Computed values

- amorphous In-Ga oxide (In:Ga = 3:1), In atom (bonded to 5 O; 3.48 Å from the defect) at interstitial H (charge -1; as H on metal; nearest metals In at 1.8 Å, In at 2.1 Å, In at 2.8 Å, In at 2.9 Å and In at 3.5 Å): LAK on r2SCAN geometries (remark: such values missed their lab check, which had only other elements; a learned potential made the glass; usually not the lowest form at this charge) ¹¹⁵In nuclear quadrupole coupling constant (C_Q) 261 MHz